Simulation summary

crystal	case	method	remark	work function [eV]
VTeSe	nanosheet, 2L, parallel, top-layer Se over bottom-layer Te	PBE	doubtful	4.7
TaS2	nanosheet	PBE	-	5.9
HfTe2	nanosheet, bilayer, parallel stacking, Te over Te	LDA	-	5.0
SnSTe	nanosheet, 2L, parallel, top-layer Te over bottom-layer S	LDA	doubtful	5.7
C	nanosheet, bilayer, 0° twist, C at the hollow site	HSE06	doubtful	4.3
NbSSe	nanosheet, bilayer, 180° twist, Se on top of S	PBE	doubtful	5.8
HfSTe	nanosheet, 2L, parallel, top-layer Te over bottom-layer Hf	MS2	doubtful	4.9
ScSbSe2Te	sheet, two layers, turned 180°, Te over Se	PBE+D3(BJ)	doubtful	3.9
GeSb2Se4	sheet, two layers, turned 180°, Se over a deeper Se	rSCAN	doubtful	5.8
B2CTe	nanosheet	LDA	doubtful	3.2
ScGaS3	nanosheet, 2L, θ = 180°, S aligned over a deeper S atom	LDA	doubtful: the k-mesh, or the interpolation on it, may be too coarse	3.9
VS2	nanosheet, bilayer, 180° twist, S on top of V	LDA	doubtful	6.3
ZrTe2	sheet, two layers, parallel, Te over a deeper Te	PBE+D3(BJ)	-	4.9
VTe2	nanosheet, untwisted bilayer, Te over a subsurface Te site of the other layer	PW91	-	4.6
BSb	nanosheet, two monolayers stacked with a 180° twist, antimony over hollow sites	LDA+SOC	-	4.9
FeBr2	nanosheet, 2L, θ = 180°, Br aligned over a deeper Br atom	rev-vdW-DF2	-	5.4
ZrTiBr2	sheet, two layers, parallel, Br over Br	LDA	doubtful	4.4
GeBi2Te4	nanosheet, untwisted bilayer, Te over a subsurface Te site of the other layer	LDA	doubtful	4.4
NbS2	nanosheet, bilayer, one layer rotated by 180°, S directly above S	LDA	-	6.4
HfSeTe	nanosheet, bilayer, parallel stacking, Te over Te	PBE+D3(BJ)	doubtful	4.8
Pt2STe	sheet	LDA	doubtful	4.8
BeSiCS	nanosheet, bilayer, one layer rotated by 180°, S directly above S	PBE+D3(BJ)	doubtful	4.9
MoSTe	nanosheet, bilayer, 0° twist, S at the hollow site	optB88-vdW	doubtful	3.7
TaSTe	sheet, two layers, parallel, S over S	PBEsol	doubtful	4.3
InBiPBr	nanosheet, bilayer, 180° twist, Bi on top of P	LDA	doubtful	5.4
ZrCl	nanosheet, bilayer, one layer rotated by 180°, Cl directly above Cl	PBE+D3(BJ)	-	3.8
InPN2	sheet, two layers, parallel, N over In	LDA	doubtful	4.4
CoTe2	nanosheet, 2L, parallel, top-layer Te over bottom-layer Co	PW91	-	4.9
PbGeSe2Te	nanosheet, bilayer, 180° twist, Se on top of Te	r2SCAN+SOC	doubtful	5.9
YInCl2	nanosheet, bilayer, 180° twist, Cl on top of In	LDA	doubtful	4.8
SrPbPI	nanosheet, bilayer, 180° twist, Pb on top of P	rev-vdW-DF2	doubtful	6.2
ScSbSeTe2	sheet, two layers, turned 180°, Te over Sc	PBE+D3(BJ)	doubtful	5.6